[r2SCAN] GeTe (R3m, rhombohedral), polar rhombohedral structure, in hydrostatic tension: length of the most stretched Ge–Te bond at 4.4% mean linear strain = 3.649 Å, length of the most stretched Ge–Te bond at 5% mean linear strain = 3.706 Å, length of the most stretched Ge–Te bond at 6% mean linear strain = 3.814 Å